N migration by the interstitial mechanism in zinc-blende InP [F-43m] (path: the lowest for long-range travel, charge +1) was studied in r2SCAN (remark: a change of spin could lower the barrier; a rival form or path lies close; this method missed its lab check), where its migration barrier at a hydrostatic volumetric strain of -1.5% equals 1.529 eV, its migration barrier at a hydrostatic volumetric strain of +1.5% equals 1.559 eV, its minimum hopping barrier among orientations at ε$_{biaxial}$ = -2% in the (001) plane equals 1.439 eV, its minimum hopping barrier among orientations at ε$_{biaxial}$ = +2% in the (001) plane equals 1.508 eV, its activation energy for migration in the most favorable orientation, uniaxially stressed along [110] to -1% strain equals 1.539 eV and its activation energy for migration in the most favorable orientation, uniaxially stressed along [110] to +1% strain equals 1.540 eV.
Within r2SCAN, Mn migration by the interstitial mechanism in cubic Y2O3 [Ia-3] (path: the lowest for long-range travel, charge +2) (remark: a rival form or path lies close; the supercell may bias an open shell's anisotropy; not checked against measurements) is found to have a migration barrier at a hydrostatic volumetric strain of -1.5% of 0.659 eV, a migration barrier at a hydrostatic volumetric strain of +1.5% of 0.683 eV, a minimum hopping barrier among orientations at ε$_{biaxial}$ = -2% in the (001) plane of 0.581 eV, a minimum hopping barrier among orientations at ε$_{biaxial}$ = +2% in the (001) plane of 0.585 eV, an activation energy for migration in the most favorable orientation, uniaxially stressed along [110] to -1% strain of 0.628 eV and an activation energy for migration in the most favorable orientation, uniaxially stressed along [110] to +1% strain of 0.639 eV.
$\mathrm{Pd_{i}}$ diffusion in wurtzite zinc oxide (path: the lowest for long-range travel within one plane, charge +1) was studied in r2SCAN (remark: a rival form or path lies close; the supercell may bias an open shell's anisotropy; not checked against measurements), where its migration barrier at a hydrostatic volumetric strain of -1.5% equals 0.538 eV, its migration barrier at a hydrostatic volumetric strain of +1.5% equals 0.520 eV, its E$_m$ at -2% biaxial (001) in-plane strain equals 0.660 eV, its E$_m$ at +2% biaxial (001) in-plane strain equals 0.471 eV, its activation energy for migration in the most favorable orientation, uniaxially stressed along [100] to -1% strain equals 0.504 eV and its activation energy for migration in the most favorable orientation, uniaxially stressed along [100] to +1% strain equals 0.495 eV.
Within r2SCAN, P-vacancy-assisted migration of P-site As in zincblende gallium phosphide (path: the lowest for long-range travel, charge +1) (remark: a rival form or path lies close; not checked against measurements) is found to have a migration barrier at a hydrostatic volumetric strain of -1.5% of 2.894 eV, a migration barrier at a hydrostatic volumetric strain of +1.5% of 2.814 eV, a minimum hopping barrier among orientations at ε$_{biaxial}$ = -2% in the (001) plane of 2.499 eV, a minimum hopping barrier among orientations at ε$_{biaxial}$ = +2% in the (001) plane of 2.570 eV, an activation energy for migration in the most favorable orientation, uniaxially stressed along [110] to -1% strain of 2.792 eV and an activation energy for migration in the most favorable orientation, uniaxially stressed along [110] to +1% strain of 2.774 eV.
Within r2SCAN, $\mathrm{Cu_{i}}$ diffusion in cubic gallium antimonide (path: the lowest for long-range travel, charge +1) (remark: a rival form or path lies close; not checked against measurements) is found to have a migration barrier at a hydrostatic volumetric strain of -1.5% of 0.204 eV, a migration barrier at a hydrostatic volumetric strain of +1.5% of 0.245 eV, a minimum hopping barrier among orientations at ε$_{biaxial}$ = -2% in the (001) plane of 0.176 eV, a minimum hopping barrier among orientations at ε$_{biaxial}$ = +2% in the (001) plane of 0.235 eV, an activation energy for migration in the most favorable orientation, uniaxially stressed along [110] to -1% strain of 0.219 eV and an activation energy for migration in the most favorable orientation, uniaxially stressed along [110] to +1% strain of 0.236 eV.
Within r2SCAN, $\mathrm{Br_{i}}$ diffusion in hexagonal lanthanum oxide (path: the lowest for long-range travel within one plane, charge -1) (remark: a rival form or path lies close; not checked against measurements) is found to have a migration barrier at a hydrostatic volumetric strain of -1.5% of 1.078 eV, a migration barrier at a hydrostatic volumetric strain of +1.5% of 1.005 eV, an E$_m$ at -2% biaxial (001) in-plane strain of 0.750 eV, an E$_m$ at +2% biaxial (001) in-plane strain of 1.279 eV, an activation energy for migration in the most favorable orientation, uniaxially stressed along [100] to -1% strain of 0.880 eV and an activation energy for migration in the most favorable orientation, uniaxially stressed along [100] to +1% strain of 0.976 eV.
Within r2SCAN, $\mathrm{Ga_{i}}$ diffusion in zircon (ZrSiO$_4$) (path: the lowest for long-range travel along one line, charge +3) (remark: not checked against measurements) is found to have a migration barrier at a hydrostatic volumetric strain of -1.5% of 0.323 eV, a migration barrier at a hydrostatic volumetric strain of +1.5% of 0.250 eV, an E$_m$ at -2% biaxial (001) in-plane strain of 0.403 eV, an E$_m$ at +2% biaxial (001) in-plane strain of 0.180 eV, an activation energy for migration in the most favorable orientation, uniaxially stressed along [100] to -1% strain of 0.365 eV and an activation energy for migration in the most favorable orientation, uniaxially stressed along [100] to +1% strain of 0.313 eV.
$\mathrm{He_{i}}$ diffusion in CuAu-I ordered In$_{0.5}$Ga$_{0.5}$As [P$\bar{4}$m2, No. 115] (an ordered alloy, path: the lowest for long-range travel within one plane, charge 0) was studied in r2SCAN (remark: a rival form or path lies close; not checked against measurements), where its migration barrier at a hydrostatic volumetric strain of -1.5% equals 0.495 eV, its migration barrier at a hydrostatic volumetric strain of +1.5% equals 0.469 eV, its E$_m$ at -2% biaxial (001) in-plane strain equals 0.496 eV, its E$_m$ at +2% biaxial (001) in-plane strain equals 0.458 eV, its migration energy at -1% strain under uniaxial stress along [100] of the tetragonal cell, most favorable orientation equals 0.473 eV and its migration energy at +1% strain under uniaxial stress along [100] of the tetragonal cell, most favorable orientation equals 0.464 eV.
Within r2SCAN, B-vacancy-assisted migration of B-site La in cubic boron arsenide (path: the lowest for long-range travel, charge -3) (remark: not checked against measurements) is found to have a migration barrier at a hydrostatic volumetric strain of -1.5% of 3.153 eV, a migration barrier at a hydrostatic volumetric strain of +1.5% of 3.187 eV, a minimum hopping barrier among orientations at ε$_{biaxial}$ = -2% in the (001) plane of 3.012 eV, a minimum hopping barrier among orientations at ε$_{biaxial}$ = +2% in the (001) plane of 3.160 eV, an activation energy for migration in the most favorable orientation, uniaxially stressed along [110] to -1% strain of 3.201 eV and an activation energy for migration in the most favorable orientation, uniaxially stressed along [110] to +1% strain of 3.222 eV.
Within r2SCAN, $\mathrm{P_{i}}$ diffusion in cubic boron nitride (path: the lowest for long-range travel, charge +1) (remark: a rival form or path lies close; a doubtful electronic state; not checked against measurements) is found to have a migration barrier at a hydrostatic volumetric strain of -1.5% of 3.933 eV, a migration barrier at a hydrostatic volumetric strain of +1.5% of 3.820 eV, a minimum hopping barrier among orientations at ε$_{biaxial}$ = -2% in the (001) plane of 4.171 eV, a minimum hopping barrier among orientations at ε$_{biaxial}$ = +2% in the (001) plane of 3.803 eV, an activation energy for migration in the most favorable orientation, uniaxially stressed along [110] to -1% strain of 3.889 eV and an activation energy for migration in the most favorable orientation, uniaxially stressed along [110] to +1% strain of 3.938 eV.